Simulation summary

## Ba2Pt2Sn (Immm)
HSE06 results
theoretical band gap: 0.00 eV

## K2AuPuO6 (I4/mmm)
r2SCAN+U results
theoretical band gap: 0.90 eV

## C14H18MgO6 (P21/c)
HSE06 results
theoretical band gap: 4.32 eV

## Ca4Sb2S (I4/mmm)
HSE06 results
theoretical band gap: 1.44 eV

## ZnSnP2O7 (P-1)
HSE06 results
theoretical band gap: 4.47 eV

## RaAc2PtO5 (P4/mbm)
HSE06 results
theoretical band gap: 3.68 eV

## LaZn3Ti4O12 (Im-3)
HSE06 results
theoretical band gap: 0.00 eV

## AlSnSe (R-3m)
r2SCAN+rVV10 results
theoretical band gap: 0.00 eV